trigonal TiHfCCl2 in #156 by r2SCAN+rVV10 => volume per atom 16.6 Å³/atom